- freestanding Hf0.5Zr0.5O2 membrane with (101) faces and 6 cation layers, derived from the polar oIII polymorph (Pca2_1), 1 O²⁻ per 74 Å² in excess on the positive surface with an equal deficit on the negative surface, 1×2 cell, Hf and Zr occupying alternate planes, polar along c: one-shot HSE06 on r2SCAN+rVV10 orbitals and geometries (remark: not checked against measurements) surface energy (mean of both faces) 1.7 J/m2, energy relative to the bulk monoclinic (P21/c) phase 703.0 meV per cation, energy of the crystal that it was cut from relative to the bulk monoclinic (P21/c) phase 66.1 meV per cation, energy change from the bare film (per pair of charges put on the faces, negative if favorable) -0.396 eV, change in ionisation energy from the bare film (from the bulk band edge, mean of both faces) -0.19 eV
- a free-standing (111) film of 2 cation layers cut from cubic (Fm-3m) ZrO2, bare, held to its symmetry: HSE06 on r2SCAN+rVV10 geometries (remark: not checked against measurements; keeps its phase only while its symmetry is held) surface energy (mean of both faces) 0.9 J/m2, energy relative to the bulk monoclinic (P21/c) phase 824.9 meV per cation, magnitude of the difference between its faces' vacuum levels 0.00 eV
- free-standing (111) slab of nonpolar orthorhombic (Pbcn) HfO2 with 5 cation layers, top and bottom surfaces each with 1 HF added per 48 Å², Miller indices of the 4.9 × 5.7 × 5.2 Å cell: LDA on r2SCAN+rVV10 geometries (remark: not checked against measurements) surface energy (mean of both faces, relative to the crystal and free HF at 0 K) 0.7 J/m2, energy relative to the bulk monoclinic (P21/c) phase and free HF at 0 K 381.7 meV per cation, energy of the crystal that it was cut from relative to the bulk monoclinic (P21/c) phase 184.9 meV per cation, energy change from the bare film (per HF taken up, negative if favorable) -2.752 eV